Simulation summary

SmBi2O4Br (P4/mmm, #123), Ni_Bi | r²SCAN, against HSE06's band edges (remark: 4f levels left out) | defect's donor level, below the conduction-band bottom: 1.89 eV | defect's acceptor level, above the valence-band top: 1.26 eV | defect's deepest level, from the nearer band edge: 0.94 eV
Sr2Al2O5 (Ima2), interstitial Ni | r²SCAN, against HSE06's band edges | defect's donor level, below the conduction-band bottom: 1.78 eV | defect's deepest level, from the nearer band edge: 1.80 eV
open-framework Si (Si24) (Cmcm), Nb on Si's site | r²SCAN, against HSE06's band edges | defect's donor level, below the conduction-band bottom: 0.66 eV | defect's acceptor level, above the valence-band top: 0.74 eV | defect's deepest level, from the nearer band edge: 0.37 eV
periclase (magnesium monoxide), Vac_O | r²SCAN, against HSE06's band edges | defect's donor level, below the conduction-band bottom: 2.63 eV | defect's deepest level, from the nearer band edge: 2.63 eV
β-iron tetraphosphide (C2/c, #15), H_i | r²SCAN, against HSE06's band edges | defect's donor level, below the conduction-band bottom: 0.47 eV | defect's deepest level, from the nearer band edge: 0.47 eV | defect's acceptor level, above the valence-band top: 1.26 eV | formation energy of interstitial H⁺ at the valence-band top: 0.80 eV
In4GeS4 (Pa-3, #205), C_i | r²SCAN, against HSE06's band edges | defect's donor level, below the conduction-band bottom: 0.98 eV | defect's deepest level, from the nearer band edge: 0.98 eV
moganite (silicon(IV) oxide), Ag_i | r²SCAN, against HSE06's band edges | defect's donor level, below the conduction-band bottom: 1.65 eV | defect's acceptor level, above the valence-band top: 6.37 eV | defect's deepest level, from the nearer band edge: 1.65 eV
GeSiS4 (I-4), P on S's site | r²SCAN, against HSE06's band edges | defect's donor level, below the conduction-band bottom: 2.51 eV | defect's deepest level, from the nearer band edge: 1.51 eV | dopant acceptor level above the valence-band top: 2.07 eV
PbS2 (I4/mcm), interstitial Co | a hydrogen-like model (on r²SCAN's band mass) (remark: a hydrogen-like estimate) | defect's donor level, below the conduction-band bottom: 0.00 eV | defect's deepest level, from the nearer band edge: 0.00 eV
LiNbO3-type ZnTiO3 (R3c), Al on Ti's site | r²SCAN, against HSE06's band edges | defect's donor level, below the conduction-band bottom: 3.95 eV | defect's acceptor level, above the valence-band top: 0.64 eV | defect's deepest level, from the nearer band edge: 0.64 eV
CdSnAsP (I212121, #24), C_i | r²SCAN+rVV10, against HSE06's band edges | defect's donor level, below the conduction-band bottom: 0.07 eV | defect's deepest level, from the nearer band edge: 0.07 eV
triclinic CaSi2O5, Be_i | r²SCAN, against HSE06's band edges | defect's donor level, below the conduction-band bottom: 1.91 eV | defect's deepest level, from the nearer band edge: 1.91 eV
zinc-blende CdTe (F-43m), interstitial N | r²SCAN, against HSE06's band edges | defect's donor level, below the conduction-band bottom: 0.95 eV | defect's acceptor level, above the valence-band top: 1.44 eV | defect's deepest level, from the nearer band edge: 0.56 eV
InAlP2 (P-4m2), interstitial H | r²SCAN, against HSE06's band edges | defect's donor level, below the conduction-band bottom: 1.01 eV | defect's deepest level, from the nearer band edge: 1.01 eV | defect's acceptor level, above the valence-band top: 1.26 eV | formation energy of interstitial H⁺ at the valence-band top: 0.82 eV
Hg2CdTe2Se (Cmc21), interstitial K | a hydrogen-like model (on r²SCAN+rVV10's band mass) (remark: a hydrogen-like estimate) | defect's donor level, below the conduction-band bottom: 0.00 eV | defect's deepest level, from the nearer band edge: 0.00 eV
ordered Ga1.75Al0.25O3 (P-1, #2), Fe_i | r²SCAN, against HSE06's band edges | defect's donor level, below the conduction-band bottom: 0.03 eV | defect's deepest level, from the nearer band edge: 1.98 eV